DFT results

Crystal & Space group & Case & Theory & Remark & Result \\
\hline
InGaZnO4 & P2/m & Hf on In's site next to Zn on Ga's site, with its cations ordered, in its lowest form at each charge & HSEsol & not checked against measurements & (+/0) defect level above the top of the valence band 0.33 eV; pressure coefficient of the (+1/0) transition level relative to the valence band maximum -13 meV/GPa; d(E$_C$ − E$_T$)/dp, +1/0 level 36 meV/GPa \\
the reaction NCCN* → CCN* + N* on Ir(211) & - & - & r2SCAN+rVV10//rev-vdW-DF2 & not checked against measurements & ΔE of reaction with adsorbates at infinite separation -1.10 eV \\
methylated amorphous SiO2 (a model of SiOCH), with 2.8 Si-CH3 and 1.4 OH per nm², carrying the product of O-H* + Mo(NtBu)2(NMe2)2 → O-Mo(NtBu)2(NMe2)* + HNMe2 & - & reaction Mo(NtBu)2(NMe2)* + H2 → MoH(NtBu)(NHtBu)(NMe2)*, 1.45 nm² cell, gas at 10 Pa & transition-state theory on rev-vdW-DF2//r2SCAN+rVV10 & not checked against measurements; one patch of a glass that a learned potential made; the product can fall back, so it assumes a further step that takes 1 s; the reference surface relaxed to a lower form; the slab may have a lower form; with estimated vibrations & log10 of net reaction events per site per second at 150 °C, disregarding competing reactions -15.2; log10 of net reaction events per site per second at 250 °C, disregarding competing reactions -12.4; log10 of net reaction events per site per second at 350 °C, disregarding competing reactions -12.2; log10 of net reaction events per site per second at 450 °C, disregarding competing reactions -12.1 \\
gas-phase dissociative ionization e⁻ + GeEt3Cl → GeEt3⁺ + Cl + 2 e⁻ & - & - & PBE0-D3(BJ)//ωB97X-D3(BJ) & not checked against measurements & thermochemical onset at 0 K 10.51 eV \\